Computed values

Within r2SCAN+rVV10, orthorhombic Pa2Br8F [No. 71] is found to have a Pa spin moment magnitude (with SOC) of 0.36 Bohr magnetons.